dissociation of adsorbed cyclo[CH₂CH₂CH₂CH₂CH₂CH] into cyclo[CH₂CH₂CH₂CH₂CHCH]* and H* on Al/Ru-terminated RuAl(110)
functional: optB88-vdW//rev-vdW-DF2
remark: not checked against measurements
reaction energy relative to isolated adsorbed species, without coadsorbate interactions: -0.56 eV

decomposition of *CH₃OH to *CH₃ and *OH on CH₂CHCH₂-modified Rh(111) (CH₂CHCH₂ coverage 3.0 nm⁻²), supercell area of 1.01 nm²
functional: rev-vdW-DF2
remark: not checked against measurements
reaction energy relative to isolated adsorbed species, without coadsorbate interactions: -0.15 eV

reaction NH3* + O* → NH2* + OH* on Ir(111) precovered with 6.8 CN per nm², supercell area of 1.03 nm²
functional: rev-vdW-DF2
remark: not checked against measurements; the layer rearranges into a higher form than its reference, and a lower one may exist; the search may have missed a lower arrangement of the layer
reaction energy relative to isolated adsorbed species, without coadsorbate interactions: 0.89 eV

α-cristobalite SiO₂(101) terminated by 4.9 non-geminal single silanol groups per nm², reaction O-BMe2* + O3 → O-BMe(OOOMe)* (oxidant's insertion; following O-H* + BMe3 → O-BMe2* + CH4; the grafted B is bonded to one O of the surface), 1.63 nm² supercell
functional: RPBE//r2SCAN+rVV10
remark: not checked against measurements; other bonds change too
energy change on going from the separated reactants to the product: -2.34 eV